Computed values

Formula, Space group, Case, Functional, Adsorption energy of F by r2SCAN [eV]
Hf2Zr6N, P-3m1, "(0001) surface, slab: large", r2SCAN, -3.166